r2SCAN meta-GGA gives tetragonal NiP4Si3 (space group I-42m, No. 121) (calculated at 600 K) a median free path (heat carriers) of 95 nm, a median speed (heat carriers) of 4.0 km/s and a median lifetime (heat carriers) of 20 ps.
r2SCAN+U predicts that cubic LaTiO3 (space group Pm-3m) has a formation energy of -3.47 eV/atom.
HSE06 hybrid DFT predicts that monoclinic CaCuGe2O6 (space group P21/c, No. 14) has an electronic permittivity of 3.46, a refractive index of 1.86, a birefringence of 0.054, a reflectance below the gap of 0.090 and an electronic polarisability of 12.6 Å³ per formula unit.
r2SCAN meta-GGA predicts that rhombohedral LaMoN3 (space group R3c, No. 161) has a volume of 13.1 Å³/atom.